Computed values

HSEsol gives Ca1 Pt2 Ti2 (I4/mmm, no. 139) (lattice fixed to that of CaZr2Pt2) a calculated band gap of 0.0 eV.
HSE06 gives Al1 Cu2 Ni2 (I4/mmm, no. 139) (under biaxial strain of +2% in the (001) plane, other dimensions fixed) (remark: doubtful: it relaxed to a cell whose proportions differ from the given one's by over 8%) a calculated band gap of 0.0 eV.
HSE06 predicts that Cu3 P1 S4 (Pmn21, no. 31) (under biaxial strain of +0.8% in the (001) plane) has a calculated band gap of 2.3 eV.
r2SCAN gives Ge1 Si1 Ti2 Zr2 (P4mm, no. 99) (under biaxial strain of +1% in the (001) plane) a calculated band gap of 0.0 eV.
WC predicts that Ga1 In1 Ti4 (C2/m, no. 12) has a calculated band gap of 0.0 eV.
evGW@r2SCAN predicts that MgGaAlSeSTe2 (P1) (+1% biaxial strain in the (010) plane) has a calculated band gap of 3.4 eV.
v2-sregTM predicts that Mn1 Sn2 (P4/mmm, no. 123) (remark: not the ground state) has a calculated band gap of 0.0 eV.
HSE06 predicts that LT-TiPtGe (external pressure of 5 GPa) has a calculated band gap of 1.7 eV.